DFT results

| crystal | space group | case | theory | result |
|---|---|---|---|---|
| C$_4$H$_4$Cl$_2$ | P$\bar{1}$ | - | HSE06+D3 | longest H bond length in the first coordination shell 1.085 Å |
| C$_4$H$_5$NO$_3$ | P2$_1$2$_1$2$_1$ | external pressure of 1 GPa | HSE06+D3 | longest H bond length in the first coordination shell 1.091 Å; relative volume change -6.314 % |
| CH$_3$Cl$_3$Sn | Pnma | external pressure of 1 GPa | HSE06+D3 | longest H bond length in the first coordination shell 1.086 Å; relative volume change -12.30 % |
| C$_4$H$_2$N$_4$S$_4$ | C2/c | external pressure of 4.5 GPa | HSE06+D3 | longest H bond length in the first coordination shell 1.081 Å; relative volume change -20.08 % |
| C$_4$H$_4$GaI$_3$N$_2$ | P$\bar{1}$ | (001)-plane biaxial strain: -0.8% | r2SCAN+D3(BJ) | longest H bond length in the first coordination shell 1.083 Å; strain perpendicular to the (001) plane 0.745 % |
| C$_{14}$H$_{10}$N$_4$O$_4$ | P$\bar{1}$ | - | HSE06+D3 | longest H bond length in the first coordination shell 1.083 Å |
| C$_7$H$_4$Cl$_2$O | P2$_1$ | (001)-plane biaxial strain: -3% | HSE06+D3 | longest H bond length in the first coordination shell 1.105 Å; strain perpendicular to the (001) plane 4.162 % |
| naphthalene (C$_{10}$H$_8$) | - | external pressure of 1.5 GPa | HSE06+D3 | longest H bond length in the first coordination shell 1.084 Å; relative volume change -9.706 % |